C3 Mn1 Sc3 [Cmcm], He(i) by r2SCAN meta-GGA (remark: in a cell of 14 atoms) → single-atom helium binding energy in the host -1.42 eV, effective volume of one added helium atom 4.0 Å3
C2 Ga1 Hf4 [Cmcm], He(i) by r2SCAN meta-GGA (remark: in a cell of 28 atoms) → single-atom helium binding energy in the host -2.72 eV, effective volume of one added helium atom 2.7 Å3
Ca2 Ga3 Zn1 [Cm], He(i) by r2SCAN meta-GGA → single-atom helium binding energy in the host -1.21 eV, effective volume of one added helium atom 7.0 Å3, total magnetic moment of the cell with one extra He atom relative to the pristine cell 0.00 Bohr magnetons
Si1 Ta1 Ti1 [Fddd], He(i) by r2SCAN meta-GGA → single-atom helium binding energy in the host -2.97 eV, effective volume of one added helium atom 4.8 Å3, total magnetic moment of the cell with one extra He atom relative to the pristine cell 0.00 Bohr magnetons
As2 O1 Zr6 [C2/m], He(i) by r2SCAN meta-GGA → single-atom helium binding energy in the host -2.68 eV, effective volume of one added helium atom 5.5 Å3, total magnetic moment of the cell with one extra He atom relative to the pristine cell 0.00 Bohr magnetons
N1 Ti2 Zn1 [Cmcm], He(i) by r2SCAN meta-GGA → single-atom helium binding energy in the host -2.34 eV, effective volume of one added helium atom 6.5 Å3, total magnetic moment of the cell with one extra He atom relative to the pristine cell 0.00 Bohr magnetons
ordered NiGe0.5Si0.5 [P21/m], He(i) by r2SCAN meta-GGA → single-atom helium binding energy in the host -3.43 eV, effective volume of one added helium atom 7.7 Å3, total magnetic moment of the cell with one extra He atom relative to the pristine cell 0.00 Bohr magnetons
Ni7 Ru1 [Fm-3m], He(i) by OFR2 (remark: in a cell of 16 atoms) → single-atom helium binding energy in the host -4.44 eV, effective volume of one added helium atom 8.2 Å3